compound & system & method & remark & Fermi-referenced Rh 3d5/2 XPS binding energy calibrated to a single measured peak [eV] & XPS chemical shift of Rh 3d5/2 from the substrate component [eV] \\
\hline
bare Rh(111) surface & surface Rh atom (bonded to 9 Rh, and to Cl and Al of the adsorbate; 0.1 Å above the adsorbate-free surface's top heavy atom) beside intact adsorbed AlMe2Cl, coverage 1.01 per nm² & RPBE ΔSCF on r²SCAN+rVV10 geometries & its lab check passed, but had no case like this; partly dissociated, with a bond stretched by over 18%; at best metastable, as a reacted form is lower & 306.99 & -0.23 \\